Within DFT-r2SCAN, a (100)-oriented surface of tetragonal Ag₃Hf in #129 (t_film = 8.0 Å) is found to have a work function of 3.7 eV. A (110)-oriented surface of monoclinic Ge₂SnTe₄ in #12 (t_film = 3.9 Å) was studied in MS1 (remark: doubtful), where its work function equals 4.6 eV. Within optB88-vdW, a (112̄0)-oriented surface of hexagonal AgLuSn in #186 (t_film = 9.2 Å) is found to have a work function of 4.1 eV. Within rMS-RPBEl, a (0001)-oriented surface of rhombohedral Ta₂W₅ in #166 (t_film = 12.9 Å) is found to have a work function of 4.0 eV. A (100)-oriented surface of monoclinic AgMn₂Pd₆ in #12 (t_film = 8.2 Å) was studied in DFT-r2SCAN (remark: not the ground state), where its work function equals 4.3 eV. Within DFT-PBEsol, a (100)-oriented surface of tetragonal dimanganese boride (Mn₂B) in #140 (t_film = 7.5 Å) (remark: doubtful) is found to have a work function of 3.7 eV. The (110) surface of CaIrGaSn in Cmc21 (11.8 Å film) was studied in HSEsol+SOC, where its work function equals 4.5 eV. Within DFT-HSE06, the (001) surface of YSc2Te4 in C2/m (6.4 Å film) is found to have a work function of 4.8 eV. Within DFT-r2SCAN, a (110)-oriented slab of Cu₂Hf₃Rh (thickness ≈ 9 Å, indexed as {110} in the underlying cubic cell) is found to have a work function of 4.0 eV. A (001)-oriented surface of tetragonal InLaSc in #129 (t_film = 7.8 Å) was studied in DFT-PBEsol, where its work function equals 2.7 eV. Within DFT-HSE06, a (010)-oriented surface of orthorhombic TiV₃ in #63 (t_film = 8.6 Å) is found to have a work function of 4.8 eV. Within DFT-PBEsol, a (001)-oriented slab of CuNb₂ (ca. 9 Å thick, outermost niobium exchanged for zirconium) is found to have a work function of 3.9 eV.